DFT results

According to PBE0-D3(BJ), gaseous GeHF3 has a dipole moment of 2.54 D, a HOMO energy of -11.40 eV, a theoretical HOMO-LUMO gap of 10.54 eV, a zero-point energy of 39.8 kJ/mol, a standard entropy at 298 K of 295 J/(mol K) and a harmonic wavenumber of the strongest infrared band of 760 cm-1.